Compound & System & Method & Remark & Isotropic Al-27 hyperfine coupling constant of the atom with the largest spin density, charge state +1 [MHz] \\
\hline
single oxygen vacancy near the interface between (100)-oriented orthorhombic HfO$_2$ and the amorphous Al$_2$O$_3$ beneath it & 4.2 Å into the amorphous Al2O3 from interface 1, at a site bonded to 3 Al & HSE06 & one site in one model; this method missed its lab check & 799.3 \\